orthorhombic UGe2 (space group Cmmm, No. 65) / PBEsol / distance from U to its farthest first-shell neighbor 3.404 angstrom
monoclinic UCs2O2Cl4 (space group C2/m, No. 12), biaxially strained by +0.75% in the (001) plane / r2SCAN / distance from U to its farthest first-shell neighbor 1.780 angstrom
orthorhombic RuUB4 (space group Cmmm, No. 65), uniaxially strained by +2% along [001] / r2SCAN / distance from U to its farthest first-shell neighbor 3.110 angstrom / mean transverse normal strain -0.453 %
UIr (space group P21/c), +4.5% uniaxial strain along [010] / PBEsol / distance from U to its farthest first-shell neighbor 3.069 angstrom / mean transverse normal strain -1.389 %